Calculated properties

Calculations on the Gd-Al compound Gd2Al3 (Fdd2) with r2SCAN meta-GGA yield a mean atomic volume of 22.9 Å^3/atom.